polar orthorhombic (Pca21) HfO2, (111) film at -2% biaxial strain, lowest unconstrained path found for polarization reversal in 32 formula units
functional: DFT-LDA
remark: not checked against measurements
barrier height for polarization switching: 29.1 meV per formula unit